one Ni atom filling a single Si vacancy 2.6 Å beneath the Si/Ti-terminated (0001) facet of Ti5Si3 by rev-vdW-DF2 (remark: this method missed its lab check on pure metals) → E_sub (Ni replacing Si, vs. solid Si and FM solid Ni) 1.29 eV, segregation energy relative to the equivalent site 5.1 Å below the surface (negative if this site is favored) -0.30 eV